First-principles data

Crystal; Symmetry; System; Method; Remark; d_min(Cr–O), q = +4 [Å]; d_min(Cr–O), q = +3 [Å]
Zn2SnO4; P4122; interstitial Cr; DD-RSH-CAM; this charge state isn't settled; 1.70; 1.90